Calculations on a 3-atom Ti cluster on Ru(0001), with a full layer of H in fcc hollows (lowest form found, including any reaction with the surface) with r2SCAN+rVV10 (remark: this method missed its lab check; it reacts with the surface, and a lower structure may well be missing) yield an energy released per atom when isolated adatoms aggregate into the cluster (positive if exothermic) of 0.53 eV, an excess energy per atom relative to the bulk metal of -0.58 eV and a cohesive energy per atom of the adsorbed cluster, including its bonding to the surface, vs. free atoms (positive = bound) of 5.46 eV.
Calculations on a 4-atom Ni cluster on α-cristobalite SiO2(101) with 4.9 single silanols per nm² (lowest form found, unreacted with the surface) with DFT-PBEsol (remark: the same calculation in r2SCAN+rVV10 missed its lab check; may include a change of the surface itself; rests on an intact structure that is metastable against reacting with the surface; a cluster changed between flat and heaped in this method; the flat form isn't level) yield an energy released per atom when isolated adatoms aggregate into the cluster (positive if exothermic) of 0.95 eV, a dissociation energy for loss of one atom as an isolated adatom of 1.75 eV, an excess energy per atom relative to the bulk metal of 2.48 eV, a cohesive energy per atom of the adsorbed cluster, including its bonding to the surface, vs. free atoms (positive = bound) of 2.98 eV and a reaction energy for dissociation into adsorbed fragments of 2 and 2 atoms of 2.82 eV.